{"compound": "AlBe3CuO5(01-12) surface", "space_group": "R-3m, rhombohedral", "method": "DFT (r2SCAN)", "surface energy per unit area [J/m^2]": 1.5}